{"compound": "VIrAl₂ intermetallic", "space_group": "#225", "method": "MACE-MPA-0 (machine-learned potential)", "remark": "without LO-TO splitting", "highest zone-center phonon frequency [cm⁻¹]": 286}
{"compound": "ordered In₀.₂Ga₀.₈Sb", "space_group": "#44", "method": "BEEF-vdW", "remark": "doubtful: it includes the strain energy of another functional's geometry", "formation energy [eV per atom]": -0.14}
{"compound": "YP5", "space_group": "P21/m", "system": "(001) surface, 5.2 Å film", "method": "LDA", "calculated band gap [eV]": 0.00}
{"compound": "Y₂ScGe₂ (yttrium scandium germanide)", "space_group": "#127", "system": "(1 0 0) slab, 3.6 Å thick film", "method": "HISS", "remark": "doubtful: it includes the strain energy of another functional's geometry", "surface energy [J/m²]": 1.64}
{"compound": "Rh3CuAl2", "space_group": "P4/mmm", "system": "neutral Rh vacancy (8-fold site), 24-atom cell", "method": "vdW-DF-cx", "density of states within about 0.4 eV of the Fermi level [states/eV per atom]": 0.507}
{"compound": "Zr₇Te (zirconium telluride)", "space_group": "#225", "system": "Cl_Te defect, on 1 of 4 sublattice sites", "method": "r2SCAN+SOC", "remark": "doubtful: it includes the strain energy of another functional's geometry", "substitution energy [eV]": 1.85}
{"compound": "Zr₂Sn₃S₅Se₅", "space_group": "#8", "system": "2D sheet, layer count 2", "method": "HSE06+D3(BJ)", "calculated band gap [eV]": 0.78}
{"compound": "Ba₂La₂CuAgO₈", "space_group": "#38", "method": "PBEsol", "remark": "doubtful: it relaxed to a cell whose proportions differ from the given one's by over 8%", "calculated band gap [eV]": 0.00}
{"compound": "CuTeSe", "space_group": "#198", "method": "r2SCAN", "formation energy [eV per atom]": -0.07}
{"compound": "NbW₃Al₂N₆ (niobium tungsten aluminum nitride)", "space_group": "#146", "method": "MGGAC", "density of states within about 0.4 eV of the Fermi level [states/eV per atom]": 0.362}
{"compound": "Cs₂MgBr₄ (cesium magnesium bromide)", "space_group": "#139", "system": "(1 0 0) slab, 13.4 Å thick film", "method": "PBEsol", "ionization potential [eV]": 5.49}
{"compound": "CdZn₅Se₄TeS", "space_group": "#143", "method": "r2SCAN", "elastic Debye temperature [K]": 260.1}
{"compound": "BaSrZn₄AlSn₃", "space_group": "#24", "method": "LDA", "remark": "doubtful", "density of states within about 0.4 eV of the Fermi level [states/eV per atom]": 0.253}
{"compound": "Ca5ZnO6", "space_group": "C2/m", "system": "(010) surface, 5.0 Å film", "method": "HSE06", "mean distance to the nearest neighbour [Å]": 2.244, "distance between the film's outermost nuclei [Å]": 3.119, "shortest distance between two atoms [Å]": 2.182}
{"compound": "Ta₅W₄Zn intermetallic", "space_group": "#123", "system": "(1 0 1) slab, 6.3 Å thick film", "method": "r2SCAN", "work function [eV]": 4.01}
{"compound": "Sn₃AsTe₂", "space_group": "#139", "system": "(1 1 0) slab, 6.1 Å thick film", "method": "r2SCAN", "surface energy [J/m²]": 0.16}
{"compound": "LaAl₄ intermetallic", "space_group": "#139", "system": "neutral V_Al defect (4-fold site), 25-atom cell, La-rich growth conditions", "method": "LDA", "remark": "doubtful: it includes the strain energy of another functional's geometry", "formation energy [eV]": 0.29}
{"compound": "Ti₆CuGa₂ intermetallic", "space_group": "#189", "method": "PBEsol", "bulk modulus [GPa]": 133}
{"compound": "BaSr₂In₃ intermetallic", "space_group": "#123", "method": "r2SCAN+SOC", "volume [Å³ per atom]": 35.1}
{"compound": "ZrTe", "system": "(110) film, about 10 Å thick", "method": "HSE06", "remark": "doubtful: this k-mesh is coarse for a metal", "work function [eV]": 3.75}
{"compound": "Cs₂SnCl₂At₂", "space_group": "#139", "system": "(1 0 0) slab, 8.3 Å thick film", "method": "r2SCAN", "ionization potential [eV]": 4.83}
{"compound": "V2MoIr", "space_group": "Fm-3m", "system": "Pt substituting for Ir, 1 in 8", "method": "HSE06", "substitution energy [eV]": 0.60}
{"compound": "ordered PbS₀.₁₂₅Te₀.₈₇₅", "space_group": "#2", "system": "neutral V_Te defect (site 4 of 4), 32 atoms per supercell", "method": "HSE06", "calculated widest gap near the Fermi level [eV]": 0.647, "calculated gap between filled and empty levels [eV]": 0.647}
{"compound": "Sc₄Ir₃Ag intermetallic", "space_group": "#166", "system": "(112̄0) slab, 6.8 Å thick film", "method": "HSE06", "density of states within about 0.2 eV of the Fermi level [states/eV per atom]": 0.527}